Calculated properties

aqueous conversion of [Ta(C2H3O2)(OH)4(H2O)] (octahedral, singlet, ligand bound by 1 carboxyl O) to [Ta(C2H3O2)(OH)4] (octahedral, singlet, ligand bound by 2 carboxyl O), balanced by liquid water; ligand, in any protonation state: acetate; LC-ωPBE-D3(BJ)/SMD//B3LYP-D4 with no outer waters (remark: not checked against measurements); ΔG°(25 °C): 6.6 kJ/mol
aqueous conversion of [Zr(C5H7O2)(OH)(H2O)4]²⁺ (pentagonal bipyramidal, singlet, ligand bound by 2 carbonyl O) to [Zr(C5H7O2)(OH)(H2O)5]²⁺ (dodecahedral, singlet, ligand bound by 2 carbonyl O), balanced by liquid water; ligand, in any protonation state: acetylacetonate; r2SCAN-D4/SMD//B3LYP-D4 with no outer waters (remark: not checked against measurements); ΔG°(25 °C): 7.9 kJ/mol
aqueous conversion of [Zr(C2H3O2)2(OH)2(H2O)] (pentagonal bipyramidal, singlet, ligand bound by 4 carboxyl O) to [Zr(C2H3O2)2(OH)2(H2O)3] (pentagonal bipyramidal, singlet, ligand bound by 2 carboxyl O), balanced by liquid water; ligand, in any protonation state: acetate; ωB97M-V/SMD//B3LYP-D4 with 12 explicit outer waters and a learned potential's vibrations (remark: not checked against measurements; unsure by about 10 kJ/mol); ΔG°(25 °C): 12.0 kJ/mol
aqueous conversion of C6H8NO6⁻ (singlet, protonated at amine N and carboxyl O) to C6H8NO6⁻ (singlet, closed by a hydrogen bond from an acidic OH to another of its oxygens, protonated at carboxyl O ×2), ligand, in any protonation state: nitrilotriacetate; LC-ωPBE-D3(BJ)/SMD//B3LYP-D4 with no outer waters (remark: not checked against measurements); ΔG°(25 °C): -4.6 kJ/mol
aqueous conversion of [Cd(OH)(H2O)5]⁺ (octahedral, singlet) to [Cd(OH)(H2O)3]⁺ (tetrahedral, singlet), liquid water as the balancing species; LC-ωPBE-D3(BJ)/SMD//B3LYP-D4 with no outer waters (remark: not checked against measurements); ΔG°(25 °C): 1.0 kJ/mol
aqueous conversion of [WO2(C2H3O2)(OH)3]²⁻ (distorted octahedral, singlet, ligand bound by 1 carboxyl O) to [WO3(C2H3O2)(OH)]²⁻ (trigonal bipyramidal, singlet, ligand bound by 1 carboxyl O), balanced by liquid water; ligand, in any protonation state: acetate; LC-ωPBE-D3(BJ)/SMD//B3LYP-D4 with no outer waters (remark: not checked against measurements); ΔG°(25 °C): -17.7 kJ/mol
aqueous conversion of [CrCl(H2O)4]⁺ (square pyramidal, quintet) to [CrCl(H2O)3]⁺ (square planar, quintet), liquid water as the balancing species; r2SCAN-D4/SMD//B3LYP-D4 with no outer waters (remark: not checked against measurements); ΔG°(25 °C): 10.9 kJ/mol
aqueous conversion of [RuF(OH)2(H2O)3]⁺ (octahedral, triplet) to [RuOF(H2O)4]⁺ (octahedral, triplet), liquid water as the balancing species; ωB97M-V/SMD//B3LYP-D4 with no outer waters (remark: not checked against measurements); ΔG°(25 °C): -4.0 kJ/mol
aqueous conversion of [Cu(C2F3O2)(H2O)3] (distorted tetrahedral, singlet, ligand bound by 1 carboxyl O) to [Cu(C2F3O2)(H2O)] (linear, singlet, ligand bound by 1 carboxyl O), balanced by liquid water; ligand, in any protonation state: trifluoroacetate; LC-ωPBE-D3(BJ)/SMD//B3LYP-D4 with no outer waters (remark: not checked against measurements); ΔG°(25 °C): -20.5 kJ/mol
aqueous conversion of [Pb(C2H2N3)(H2O)3]⁺ (distorted seesaw, singlet, ligand bound by 1 ring N) to [Pb(C2H3N3)(OH)(H2O)]⁺ (trigonal pyramidal, singlet, ligand bound by 1 ring N, protonated at ring N), balanced by liquid water; ligand, in any protonation state: 1,2,4-triazole; PBE0-D3(BJ)/SMD//B3LYP-D4 with no outer waters (remark: not checked against measurements); ΔG°(25 °C): 5.8 kJ/mol
aqueous conversion of [GeCl(H2O)2]⁺ (trigonal pyramidal, singlet) to [GeCl(H2O)3]⁺ (seesaw, singlet), liquid water as the balancing species; r2SCAN-D4/SMD//B3LYP-D4 with no outer waters (remark: not checked against measurements); ΔG°(25 °C): 1.7 kJ/mol
the aqueous conversion of [Fe(C3H4N2)(OH)(H2O)4]⁺ (octahedral, quintet, ligand bound by 1 ring N, protonated at ring N) to [Fe(C3H4N2)(OH)(H2O)2]⁺ (tetrahedral, quintet, ligand bound by 1 ring N, protonated at ring N), balanced by liquid water; ligand, in any protonation state: pyrazole; ωB97M-V/SMD//B3LYP-D4 with no outer waters (remark: not checked against measurements); ΔG°(25 °C): 17.3 kJ/mol
aqueous conversion of [Ta(C3H7NO2)(OH)5] (octahedral, singlet, ligand bound by 1 carboxyl O, protonated at amine N) to [TaO(C3H7NO2)(OH)3(H2O)] (octahedral, singlet, ligand bound by 1 carboxyl O, protonated at amine N), balanced by liquid water; ligand, in any protonation state: β-alaninate; LC-ωPBE-D3(BJ)/SMD//B3LYP-D4 with no outer waters (remark: not checked against measurements); ΔG°(25 °C): 6.6 kJ/mol
aqueous conversion of [Ta(C3H6NO3)(OH)4] (octahedral, singlet, ligand bound by 1 alcohol O and 1 carboxyl O, protonated at amine N) to [Ta(C3H5NO3)(OH)3] (octahedral, singlet, ligand bound by 1 alcohol O, 1 amine N and 1 carboxyl O), balanced by liquid water; ligand, in any protonation state: L-serinate; ωB97M-V/SMD//B3LYP-D4 with 12 explicit outer waters and a learned potential's vibrations (remark: not checked against measurements; unsure by about 10 kJ/mol); ΔG°(25 °C): 22.0 kJ/mol
the aqueous conversion of [Ce(SO4)(H2O)7]⁺ (dodecahedral, doublet, ligand bound by 1 sulfuryl O) to [Ce(SO4)(H2O)8]⁺ (tricapped trigonal prismatic, doublet, ligand bound by 1 sulfuryl O), balanced by liquid water; ligand, in any protonation state: sulfate; LC-ωPBE-D3(BJ)/SMD//B3LYP-D4 with no outer waters (remark: not checked against measurements); ΔG°(25 °C): 10.4 kJ/mol
aqueous conversion of [MnCl(H2O)5]⁺ (octahedral, sextet) to [MnCl(H2O)4]⁺ (trigonal bipyramidal, sextet), liquid water as the balancing species; r2SCAN-D4/SMD//B3LYP-D4 with no outer waters (remark: not checked against measurements); ΔG°(25 °C): 10.5 kJ/mol
aqueous conversion of [Cu(C2H2N3)(H2O)4]⁺ (square pyramidal, doublet, ligand bound by 1 ring N) to [Cu(C2H2N3)(H2O)5]⁺ (octahedral, doublet, ligand bound by 1 ring N), balanced by liquid water; ligand, in any protonation state: 1,2,3-triazole; ωB97M-V/SMD//B3LYP-D4 with no outer waters (remark: not checked against measurements); ΔG°(25 °C): 0.7 kJ/mol
aqueous conversion of [Fe(C2H3N3)2(H2O)4]³⁺ (octahedral, sextet, ligand bound by 2 ring N, protonated at ring N ×2) to [Fe(C2H3N3)(C2H4N3)(OH)(H2O)3]³⁺ (octahedral, sextet, ligand bound by 2 ring N, protonated at ring N ×3), balanced by liquid water; ligand, in any protonation state: 1,2,4-triazole; LC-ωPBE-D3(BJ)/SMD//B3LYP-D4 with no outer waters (remark: not checked against measurements); ΔG°(25 °C): -11.7 kJ/mol
aqueous conversion of [Nb(SO4)(OH)3(H2O)2] (distorted octahedral, singlet, ligand bound by 1 sulfuryl O) to [NbO(SO4)(OH)(H2O)3] (pentagonal bipyramidal, singlet, ligand bound by 2 sulfuryl O), balanced by liquid water; ligand, in any protonation state: sulfate; r2SCAN-D4/SMD//B3LYP-D4 with no outer waters (remark: not checked against measurements); ΔG°(25 °C): 5.3 kJ/mol
aqueous conversion of [SnCl(H2O)3]⁺ (seesaw, singlet) to [SnCl(H2O)4]⁺ (square pyramidal, singlet), liquid water as the balancing species; PBE0-D3(BJ)/SMD//B3LYP-D4 with no outer waters (remark: not checked against measurements); ΔG°(25 °C): 12.6 kJ/mol
aqueous conversion of [Zr(C4H3O6)(OH)(H2O)3] (pentagonal bipyramidal, singlet, ligand bound by 1 alcohol O and 2 carboxyl O, protonated at alcohol O) to [Zr(C4H4O6)(OH)2(H2O)] (octahedral, singlet, ligand bound by 1 alcohol OH and 2 carboxyl O, protonated at alcohol O and coordinated alcohol O), balanced by liquid water; ligand, in any protonation state: L-tartrate; r2SCAN-D4/SMD//B3LYP-D4 with no outer waters (remark: not checked against measurements); ΔG°(25 °C): 6.4 kJ/mol
the aqueous conversion of [Co(SO4)(H2O)5]⁺ (octahedral, singlet, ligand bound by 1 sulfuryl O) to [Co(HSO4)(OH)(H2O)4]⁺ (octahedral, quintet, ligand bound by 1 sulfuryl O, protonated at sulfuryl O), balanced by liquid water; ligand, in any protonation state: sulfate; LC-ωPBE-D3(BJ)/SMD//B3LYP-D4 with no outer waters (remark: not checked against measurements); ΔG°(25 °C): 37.7 kJ/mol
aqueous conversion of [Ga(HCO3)(OH)(H2O)4]⁺ (octahedral, singlet, ligand bound by 1 O, protonated at O) to [Ga(CO3)(H2O)4]⁺ (octahedral, singlet, ligand bound by 2 O), balanced by liquid water; ligand, in any protonation state: carbonate; ωB97M-V/SMD//B3LYP-D4 with no outer waters (remark: not checked against measurements); ΔG°(25 °C): 12.0 kJ/mol
aqueous-phase transformation of the distorted octahedral complex [TaO(NH₃)(OH)₃(H₂O)] into the trigonal bipyramidal complex [TaO(NH₃)(OH)₃] (both singlets), liquid water as the balancing species; LC-ωPBE-D3(BJ)/SMD//B3LYP-D4 with no outer waters (remark: not checked against measurements); ΔG°(25 °C): 2.7 kJ/mol
the aqueous conversion of [AsCl3] (trigonal pyramidal, singlet) to [AsCl3(H2O)] (seesaw, singlet), balanced by liquid water; ωB97M-V/SMD//B3LYP-D4 with no outer waters (remark: not checked against measurements); ΔG°(25 °C): 11.1 kJ/mol
aqueous conversion of [WO2(C2H5O2)(OH)(H2O)] (distorted octahedral, singlet, ligand bound by 1 alcohol O and 1 alcohol OH, protonated at coordinated alcohol O) to [WO(C2H4O2)(OH)2(H2O)] (octahedral, singlet, ligand bound by 2 alcohol O), balanced by liquid water; ligand, in any protonation state: ethylene glycol; PBE0-D3(BJ)/SMD//B3LYP-D4 with no outer waters (remark: not checked against measurements); ΔG°(25 °C): 2.8 kJ/mol
aqueous conversion of [Zn(H2P2O7)(H2O)4] (octahedral, singlet, ligand bound by 2 phosphoryl O, protonated at phosphoryl O ×2) to [Zn(H2P2O7)(H2O)5] (octahedral, singlet, ligand bound by 1 phosphoryl O, protonated at phosphoryl O ×2), balanced by liquid water; ligand, in any protonation state: pyrophosphate; r2SCAN-D4/SMD//B3LYP-D4 with no outer waters (remark: not checked against measurements); ΔG°(25 °C): 5.9 kJ/mol
the aqueous conversion of [Hf(HPO4)(OH)2(H2O)3] (pentagonal bipyramidal, singlet, ligand bound by 2 phosphoryl O, protonated at phosphoryl O) to [Hf(H2PO4)(OH)3(H2O)2] (octahedral, singlet, ligand bound by 1 phosphoryl O, protonated at phosphoryl O ×2), balanced by liquid water; ligand, in any protonation state: phosphate; ωB97M-V/SMD//B3LYP-D4 with 12 explicit outer waters and a learned potential's vibrations (remark: not checked against measurements; unsure by about 10 kJ/mol); ΔG°(25 °C): 15.0 kJ/mol
the aqueous conversion of [Mn(C2O4)(H2O)4] (octahedral, sextet, ligand bound by 2 carboxyl O) to [Mn(C2O4)(H2O)5] (pentagonal bipyramidal, sextet, ligand bound by 2 carboxyl O), balanced by liquid water; ligand, in any protonation state: oxalate; ωB97M-V/SMD//B3LYP-D4 with 12 explicit outer waters and a learned potential's vibrations (remark: not checked against measurements; unsure by about 10 kJ/mol); ΔG°(25 °C): 20.0 kJ/mol
aqueous conversion of [Fe(C4H4O6)(H2O)3] (octahedral, quintet, ligand bound by 1 alcohol OH and 2 carboxyl O, protonated at alcohol O and coordinated alcohol O) to [Fe(C4H4O6)(H2O)5] (octahedral, quintet, ligand bound by 1 carboxyl O, protonated at alcohol O ×2), balanced by liquid water; ligand, in any protonation state: L-tartrate; ωB97M-V/SMD//B3LYP-D4 with no outer waters (remark: not checked against measurements); ΔG°(25 °C): 8.1 kJ/mol
the aqueous conversion of [Sc(HO2)2(H2O)4]⁺ (distorted dodecahedral, singlet, ligand bound by 2 O and 2 OH, protonated at coordinated O ×2) to [Sc(HO2)2(H2O)3]⁺ (pentagonal bipyramidal, singlet, ligand bound by 2 O and 2 OH, protonated at coordinated O ×2), balanced by liquid water; ligand, in any protonation state: peroxide; LC-ωPBE-D3(BJ)/SMD//B3LYP-D4 with no outer waters (remark: not checked against measurements); ΔG°(25 °C): 0.8 kJ/mol
aqueous conversion of [Zn(CN)(H2O)5]⁺ (octahedral, singlet, ligand bound by 1 C) to [Zn(CN)(H2O)4]⁺ (trigonal bipyramidal, singlet, ligand bound by 1 C), balanced by liquid water; ligand, in any protonation state: cyanide; ωB97M-V/SMD//B3LYP-D4 with no outer waters (remark: not checked against measurements); ΔG°(25 °C): -2.5 kJ/mol